With GGA-PBEsol, we obtain for rhombohedral BGaN2 (#160) a hole effective mass m_h* harmonically averaged over directions of 0.582 m_0, a modulus of rigidity (Hill average) of 134.4 GPa, a Young's modulus E in the Hill approximation of 340.9 GPa, an elastic stiffness constant C11 of 386.4 GPa and an elastic stiffness constant C12 of 177.7 GPa.
With GGA-PBE, we obtain for trigonal tellurium (#152) (+1% biaxial strain parallel to (0001)) (remark: doubtful: the gap is so narrow that the bands may be inverted) a hole effective mass m_h* harmonically averaged over directions of 0.128 m_0. In the lab, unstrained Te (P3121) shows a hole mass of 0.19 m_e.
With GGA-PBEsol, we obtain for spinel cadmium aluminate (#227) (uniaxial strain ε = -0.8% along [001]) (remark: doubtful) a hole effective mass m_h* harmonically averaged over directions of 0.721 m_0.
Calculations on monoclinic Al6N5P (#8) ((001) plane strained biaxially by -3%, remaining dimensions unchanged) with GGA-PBE (remark: doubtful) yield a hole effective mass m_h* harmonically averaged over directions of 0.369 m_0.
Calculations on zircon-type lutetium orthovanadate with r2SCAN+rVV10 yield a hole effective mass m_h* harmonically averaged over directions of 4.211 m_0.
With LAK, we obtain for trigonal Cd6S5Se (#156) a hole effective mass m_h* harmonically averaged over directions of 0.507 m_0.
With rev-vdW-DF2, we obtain for AlBN2 (Pmma) (remark: doubtful) a hole effective mass m_h* harmonically averaged over directions of 1.842 m_0.
Calculations on zinc blende gallium nitride with WC yield a hole effective mass m_h* harmonically averaged over directions of 0.349 m_0. Measurements on GaN (phase not stated) find a hole mass of 0.6 m_e (4 K).
With r²SCAN, we obtain for PbCl2-type calcium fluoride a hole effective mass m_h* harmonically averaged over directions of 2.263 m_0.
With GGA-PBEsol, we obtain for monoclinic O3Sc4Se3 (#10) (remark: doubtful: the gap is so narrow that the bands may be inverted) a hole effective mass m_h* harmonically averaged over directions of 0.993 m_0.
With GGA-PBE, we obtain for Sc2InAlN4 (Cmmm) a hole effective mass m_h* harmonically averaged over directions of 0.291 m_0, a modulus of rigidity (Hill average) of 133.2 GPa, a Young's modulus E in the Hill approximation of 325.1 GPa, an isotropic Poisson ratio (VRH) of 0.220 and a polycrystalline P-wave velocity of 8.336 km s⁻¹.
With GGA-PBEsol, we obtain for Mg6ZnO7 (R-3m) a hole effective mass m_h* harmonically averaged over directions of 1.596 m_0.